Calculations on a parallel bilayer of GaSe with its upper layer shifted 1/6 of the cell's long diagonal from AbbA AbbA stacking (under a vertical pressure of 2 GPa, sites lettered from the bottom, anions in capitals, AbbA BccB is at 1/3) with r2SCAN+rVV10 (remark: not checked against measurements) yield a ΔH vs. AbbA BccB stacking (energy at zero pressure) of 95.23 meV per unit cell, an interlayer distance between facing atomic planes of 3.345 Å and an electrostatic potential step Δφ across the slab (vacuum above minus below) of -6.0 mV.